Computed values

Task: estimate the r²SCAN+rVV10 result for a surface O atom (bonded to 2 Al, and to B of the adsorbate; 0.4 Å above the adsorbate-free surface's top heavy atom) beside intact adsorbed BCl3 on bare α-Al2O3(0001) (coverage 0.73 per nm²) (remark: at best metastable, as a reacted form is lower; a bond of the surface opens).
Answer: minimum O–Al bond length 1.83 Å, max. O-Al bond distance 1.99 Å and O(surface)-B(adsorbate) bond distance 1.39 Å